Simulation summary

transition-state theory on ωB97M-V//r2SCAN+rVV10 gives the reaction N-H* + SiMe2(C2H4CF3)(NMe2) → N-SiMe2(C2H4CF3)* + HNMe2 (SiMe2(C2H4CF3)(NMe2) = (dimethylamino)dimethyl(3,3,3-trifluoropropyl)silane) on amorphous Si₃N₄ film surface with NH₂ and NH site densities of 4.3 and 4.3 nm⁻², respectively (surface cell area 1.16 nm², p = 10 Pa) (remark: r2SCAN+rVV10 missed its lab check on sticking probabilities; its edge-sharing tetrahedra may be unusually reactive; one patch of a glass that a learned potential made; the slab has a lower form) an Arrhenius activation energy of the surface reaction starting from the adsorbed state at 250 °C of 1.41 eV, a common logarithm of the forward reaction rate coefficient (per second, from the adsorbed state) at 250 °C of -2.6, a decadic logarithm of the reverse reaction rate constant, k in s⁻¹, at 250 °C of -3.9 and a lg of the reactive collision probability at the surface at 250 °C of -13.1.

transition-state theory on HSE06-D3(BJ)//r2SCAN+rVV10 gives the reaction O-H* + WCl5 → O-WCl4* + HCl on amorphous SiO₂ surface bearing 4.1 OH groups per nm² (surface cell area 1.45 nm², p = 10 Pa) (remark: r2SCAN+rVV10 missed its lab check on sticking probabilities; a lower path may exist; one patch of a glass that a learned potential made; the saddle may be that of another motion; the slab has a lower form) an Arrhenius activation energy of the surface reaction starting from the adsorbed state at 250 °C of 0.61 eV, a common logarithm of the forward reaction rate coefficient (per second, from the adsorbed state) at 250 °C of 7.8, a decadic logarithm of the reverse reaction rate constant, k in s⁻¹, at 250 °C of 12.0 and a lg of the reactive collision probability at the surface at 250 °C of -0.1.

transition-state theory on optB88-vdW//r2SCAN+rVV10 predicts that the reaction Hf(MeCp)2Me(OMe) → C14H19HfO* + H* (by C-H scission; Hf(MeCp)2Me(OMe) = methoxo(methyl)bis(methylcyclopentadienyl)hafnium) at a full inhibitor layer of ethanol (bound by EtOH → C2H5O* + ½ H2; 6.7 per nm²) on pristine W(110) (surface cell area 1.48 nm², p = 10 Pa) (remark: not checked against measurements; an unconfirmed saddle; its electronic state is in doubt; the inhibitors move aside, over an unknown barrier; with estimated vibrations) has an Arrhenius activation energy of the surface reaction starting from the adsorbed state at 250 °C of 2.78 eV, a common logarithm of the forward reaction rate coefficient (per second, from the adsorbed state) at 250 °C of -16.1 and a lg of the reactive collision probability at the surface at 250 °C of -26.7.

transition-state theory on optB88-vdW//r2SCAN+rVV10 gives the reaction HfCl4 → HfCl3* + Cl* at a full inhibitor layer of trimethylamine (bound by NMe3 → C3H8N* + ½ H2; 3.2 per nm²), less one molecule per cell, on bare Ru(0001) (1.57 nm² cell, gas at 10 Pa) (remark: not checked against measurements; with estimated vibrations) an Arrhenius activation energy of the surface reaction starting from the adsorbed state at 250 °C of 0.47 eV, a common logarithm of the forward reaction rate coefficient (per second, from the adsorbed state) at 250 °C of 8.6, a decadic logarithm of the reverse reaction rate constant, k in s⁻¹, at 250 °C of 10.0 and a log10(forward TOF / s⁻¹) at 250 °C, without the back reaction of 4.1.

transition-state theory on HSE06-D3(BJ)//r2SCAN+rVV10 predicts that the reaction [C4H9O3P]H* + HfCl4 → [C4H9O3P]HfCl3* + HCl at a full inhibitor layer of butylphosphonic acid (bound by BuPO3H2 + OH* → PC4H10O3* + H2O; 5.4 per nm²), less one molecule per cell, on amorphous Al₂O₃ surface bearing 7.2 OH groups per nm² (surface cell area 1.11 nm², p = 10 Pa) (remark: not checked against measurements; one patch of a glass that a learned potential made; the reference layer relaxed to a lower form; the slab has a lower form; with estimated vibrations) has an Arrhenius activation energy of the surface reaction starting from the adsorbed state at 250 °C of 0.71 eV, a common logarithm of the forward reaction rate coefficient (per second, from the adsorbed state) at 250 °C of 6.2 and a lg of the reactive collision probability at the surface at 250 °C of -3.1.